Calculated properties

| Formula | Case | Method | Remark | Free-surface segregation energy from a substitutional site in bulk NiSi2 (negative if bound), solute on the NiSi2 fracture surface [eV] |
|---|---|---|---|---|
| S substituting for Ni at the coincidence interface of Si-terminated NiSi2(111) with Ti-terminated TiN(111) | 1 solute per 0.88 nm², 7:12 surface unit cell match, twist angle 10.9°, TiN strain -2.8% and -2.8% | r2SCAN meta-GGA | not checked against measurements; an idealized interface, with no sites tried inside the TiN; the conductor would break within itself first | -3.72 |